{"formula": "interfacial Te occupying the Si site in the C54-TiSi2(111)/Si(001) contact", "case": "1.12×10¹⁴ per cm²", "xc": "r2SCAN", "remark": "an idealized interface; this method failed its lab check", "segregation energy (from the interior of Si) [eV]": -1.95, "segregation energy (from the interior of C54-TiSi2) [eV]": -1.27, "partition energy (inside C54-TiSi2 less inside Si) [eV]": -0.68, "shift of the electron barrier (doped less clean) [eV]": -0.09}
{"formula": "a-Sr0.8Ga0.2O1.1/4H-SiC interface", "xc": "r2SCAN with hybrid band edges", "remark": "a learned potential made the glass; this method failed a lab check: barrier for electrons", "electron barrier [eV]": -0.239}
{"formula": "hexagonal MoS2 (0001)/α-Al4SiC4 (10-10) heterojunction", "xc": "r2SCAN+rVV10 with HSE06 band edges", "valence offset (film less substrate) [eV]": 0.17, "conduction offset (film less substrate) [eV]": -0.32}
{"formula": "AlxGa1−xSb (x = 0.5)/Hg0.5Zn0.5Se0.3125Te0.6875 interface, pseudomorphic on GaSb(110)", "xc": "HSE06 + SOC", "hole barrier from the first layer into the second [eV]": 0.278, "theoretical first layer's gap [eV]": 1.152, "theoretical second layer's gap [eV]": 0.587}
{"formula": "cubic RuAl (110) contact to orthorhombic LaScO3 (001)", "xc": "r2SCAN+rVV10 with HSE06 band edges", "remark": "this method failed a lab check: a barrier's change between two metals on one substrate", "electron barrier [eV]": 1.92, "hole barrier [eV]": 3.92}
{"formula": "Pnma Sb2S3(100) on P63/mmc GaSe(0001)", "xc": "r2SCAN+rVV10", "work of separation [J/m²]": 0.22, "shortest distance across [Å]": 3.40, "interface dipole [eV]": 0.03}
{"formula": "hexagonal LaBr3 (10-10)/cubic AlP (111)A heterojunction", "xc": "r2SCAN+rVV10 with HSE06 band edges", "valence offset (film less substrate) [eV]": -1.51, "conduction offset (film less substrate) [eV]": 0.63}
{"formula": "MoSi2 on Si(110), with segregated Li", "xc": "r2SCAN with HSE06 band edges", "remark": "this method failed its lab check", "electron barrier [eV]": 0.44, "hole barrier [eV]": 0.67}
{"formula": "MoNi4 on AlGaSb2(110)", "xc": "r2SCAN", "interface energy [J/m²]": 0.67}
{"formula": "cubic CdS (110)/cation-ordered rock-salt Li3NbO4 (110)", "xc": "r2SCAN+rVV10", "work of separation [J/m²]": 0.54, "shortest distance across [Å]": 2.23, "interface dipole [eV]": 0.84}
{"formula": "Cmmm Ta5B6(010) on R-3m NiBr2(0001)", "xc": "r2SCAN+rVV10", "shortest distance across [Å]": 3.01}
{"formula": "Se_Si at the Er3Si5(11-21)/Si(001) interface", "case": "1.69×10¹⁴ per cm²", "xc": "HSE06", "remark": "another sort of site lies lower; a lone dopant may differ; an idealized interface; the same calculation in r2SCAN failed its lab check", "electron barrier [eV]": 0.44, "hole barrier [eV]": 0.71}
{"formula": "hexagonal Cr2AlC (0001)/cubic RuSi (100)", "xc": "r2SCAN+rVV10", "remark": "this method failed a lab check: work of separation", "work of separation [J/m²]": 4.83}
{"formula": "NbIr/GaN (0001) Schottky contact", "xc": "r2SCAN", "interface energy [J/m²]": 0.50}
{"formula": "substitutional Se on the As site at the Al0.5Ga0.5As/GaAs(001) interface", "case": "1.56×10¹⁴ per cm²", "xc": "r2SCAN", "segregation energy (from the interior of GaAs) [eV]": -0.07, "segregation energy (from the interior of Al0.5Ga0.5As) [eV]": 0.02, "partition energy (inside Al0.5Ga0.5As less inside GaAs) [eV]": -0.09}
{"formula": "monoclinic ZrTe3 (001)/trigonal SnS2 (0001)", "xc": "r2SCAN+rVV10", "shortest distance across [Å]": 3.61, "interface dipole [eV]": -0.35}